## monoclinic Sr2CoReO6 (strontium cobalt rhenium oxide) in P2_1/c, V_{O}^× center (site 2 of 3), periodic cell with 40 atoms
DFT-PBEsol results
remark: not the ground state; doubtful
calculated HOMO-LUMO gap: 0.000 eV

## trigonal Mg3Nb6O11 (magnesium niobium oxide) in P-3m1
rev-vdW-DF2 results
calculated HOMO-LUMO gap: 0.197 eV